## NbOBr3 [Imm2]
HSE06 results
computed lowest direct bandgap: 2.85 eV